formula & space group & case & method & result \\
\hline
TiRh6Al5 & Cmmm & - & PET-OMat-S (machine-learned potential) & modulus of rigidity (Hill average) 59.37 GPa; VRH-averaged elastic modulus E 161.2 GPa; VRH Poisson's ratio 0.357; longitudinal acoustic velocity (polycrystalline average) 5.767 km s⁻¹; transverse elastic wave velocity in the polycrystal 2.719 km s⁻¹; θD from the mean sound velocity 379.9 K \\
ScPt6Cd & P4/mmm & fixed ScPt6Zn cell & SevenNet-l3i5 (machine-learned potential) & modulus of rigidity (Hill average) 74.97 GPa; VRH-averaged elastic modulus E 203.5 GPa; second-order elastic constant C11 307.5 GPa; second-order elastic constant C12 204.9 GPa; second-order elastic constant C13 201.6 GPa; second-order elastic constant C33 303.6 GPa \\